Calculated properties

Task: estimate the r2SCAN-D4//ωB97X-D3(BJ) result for the gas-phase reaction of Ru(CH2CHCHCH2)(CO)2 with CH3OH giving the oxidative-addition product RuH(CH2CHCHCH2)(CH3O)(CO)2 (remark: the same calculation in ωB97M-V missed its lab check on activation energies; part of the path wasn't followed, so the barrier may be higher).
Answer: enthalpy barrier at 298 K with respect to the free reactants on the singlet potential energy surface 69.6 kJ mol⁻¹

Task: estimate the ωB97M-V//ωB97X-D3(BJ) result for the gas-phase ligand exchange Ru(CH3)Cp(CO)2 + AlCl3 → RuCpCl(CO)2 + Al(CH3)Cl2 (remark: not checked against measurements; the saddle lies below the separated products).
Answer: enthalpy barrier at 298 K with respect to the free reactants on the singlet potential energy surface 24.7 kJ mol⁻¹

Q: What does PW6B95-D3(BJ)//ωB97X-D3(BJ) (ωB97X-V for some structures) give for the gas-phase ligand-exchange reaction Mo(CH3)F5 + Al(CH3)3 → Mo(CH3)2F4 + Al(CH3)2F (remark: not checked against measurements)?
A: The enthalpy barrier at 298 K with respect to the free reactants on the singlet potential energy surface is -49.0 kJ mol⁻¹.

Task: estimate the PBE0-D3(BJ)//ωB97X-D3(BJ) result for the gas-phase formation of BF2CH3 and CH4 from BF(CH3)2 and HF by protonolysis (remark: the same calculation in ωB97M-V missed its lab check on activation energies).
Answer: enthalpy barrier at 298 K with respect to the free reactants on the singlet potential energy surface 78.7 kJ mol⁻¹

Task: estimate the PBE0-D3(BJ)//ωB97X-D3(BJ) (ωB97X-V for some structures) result for the gas-phase formation of WH2(O)F2 and HF from WH(O)F3 and H2 by protonolysis (remark: the same calculation in ωB97M-V missed its lab check on activation energies).
Answer: enthalpy barrier at 298 K with respect to the free reactants on the singlet potential energy surface 142.4 kJ mol⁻¹

Q: What does r2SCAN-D4//ωB97X-D3(BJ) give for the gas-phase oxidative addition NbCp(CO)3 + CH4 → NbH(CH3)Cp(CO)3 (remark: the same calculation in ωB97M-V missed its lab check on activation energies; part of the path wasn't followed, so the barrier may be higher)?
A: The enthalpy barrier at 298 K with respect to the free reactants on the singlet potential energy surface is 50.8 kJ mol⁻¹.

Task: estimate the CCSD(T)//ωB97X-D3(BJ) result for the gas-phase formation of WO(CH3CH2O)F3 and HF from WOF4 and CH3CH2OH by protonolysis (remark: the same calculation in ωB97M-V missed its lab check on activation energies; the saddle lies below the separated products; its basis overbinds saddles with such heavy atoms, so the barrier is probably too low).
Answer: enthalpy barrier at 298 K with respect to the free reactants on the singlet potential energy surface -11.9 kJ mol⁻¹

Q: What does r2SCAN-D4//ωB97X-D3(BJ) give for the gas-phase protolysis W(CH3)5(OH) + H2O → W(CH3)4(OH)2 + CH4 (remark: the same calculation in ωB97M-V missed its lab check on activation energies)?
A: The enthalpy barrier at 298 K with respect to the free reactants on the singlet potential energy surface is 26.0 kJ mol⁻¹.

Q: What does PBE0-D3(BJ)//ωB97X-D3(BJ) give for the gas-phase abstraction Co(EtCp)2 + CH3 → Co(cyclo[C(CH2CH2)CHCHCHCH])(EtCp) + CH4 (remark: the same calculation in ωB97M-V missed its lab check on activation energies)?
A: The 298 K activation enthalpy for the triplet channel measured from the separated-reactant asymptote is 37.5 kJ mol⁻¹.

Task: estimate the PW6B95-D3(BJ)//ωB97X-D3(BJ) result for the abstraction TiF4(g) + GeH3(g) → TiF3(g) + GeH3F(g) (remark: the same calculation in ωB97M-V missed its lab check on activation energies).
Answer: Δ‡H at 298 K (doublet PES, referenced to separated reactants) 28.7 kJ mol⁻¹

Task: estimate the PW6B95-D3(BJ)//ωB97X-D3(BJ) result for the gas-phase reaction of Pt(CH3)2(CO)2 with HI giving the oxidative-addition product PtH(CH3)2I(CO)2 (remark: the same calculation in ωB97M-V missed its lab check on activation energies).
Answer: enthalpy barrier at 298 K with respect to the free reactants on the singlet potential energy surface 74.8 kJ mol⁻¹

Task: estimate the PBE0-D3(BJ)//ωB97X-D3(BJ) result for the gas-phase protolysis SiHCl2F + HF → SiCl2F2 + H2 (remark: the same calculation in ωB97M-V missed its lab check on activation energies).
Answer: enthalpy barrier at 298 K with respect to the free reactants on the singlet potential energy surface 124.1 kJ mol⁻¹

Q: What does PW6B95-D3(BJ)//ωB97X-D3(BJ) (ωB97X-V for some structures) give for the gas-phase reaction MoO2(acac)2 + cyclo[NHSiH2NHSiH2] → MoO2(NHSiH2NHSiH2OC(CH3)(CHC(O)(CH3)))(acac) (second reactant: a molecular model of a silazane ring of two Si; surface modeled: silicon nitride; acac: acetylacetonate) (remark: not checked against measurements; another of the model's groups binds in the highest saddle, which may lie too low; a structure keeps a stray imaginary mode; part of the path wasn't followed, so the barrier may be higher)?
A: The enthalpy barrier at 298 K with respect to the free reactants on the singlet potential energy surface is 20.0 kJ mol⁻¹.

Q: What does PW6B95-D3(BJ)//ωB97X-D3(BJ) give for the gas-phase protolysis SiH2I2 + H2O2 → SiHI2OOH + H2 (remark: the same calculation in ωB97M-V missed its lab check on activation energies)?
A: The enthalpy barrier at 298 K with respect to the free reactants on the singlet potential energy surface is 129.4 kJ mol⁻¹.

Q: What does PW6B95-D3(BJ)//ωB97X-D3(BJ) give for the gas-phase abstraction Co(EtCp)2 + OH → Co(cyclo[C(CH2CH2)CHCHCHCH])(EtCp) + H2O (remark: the same calculation in ωB97M-V missed its lab check on activation energies)?
A: The 298 K activation enthalpy for the triplet channel measured from the separated-reactant asymptote is -12.4 kJ mol⁻¹.

Q: What does ωB97M-V//ωB97X-D3(BJ) give for the gas-phase ligand-exchange reaction WOCl4 + GeH4 → WH(O)Cl3 + GeH3Cl (remark: not checked against measurements; part of the path wasn't followed, so the barrier may be higher)?
A: The enthalpy barrier at 298 K with respect to the free reactants on the singlet potential energy surface is 90.3 kJ mol⁻¹.